Computed values

Formula  Symmetry  Functional  Bulk modulus [GPa]
trigonal Rh2In3  P-3m1  PBEsol  132
Ag3Zn2TaO6  C2/m  r2SCAN  134
hexagonal Sc6In2N5  P63/mmc  r²SCAN+rVV10  148
trigonal Hf3HgB4Bi  P3m1  PBEsol  115